1. CaPdAlSi2 [I-4m2], neutral Pd vacancy, 45-atom cell, from the pure elements: SCAN+rVV10 (remark: doubtful: it includes the strain energy of another functional's geometry) defect formation energy 2.5 eV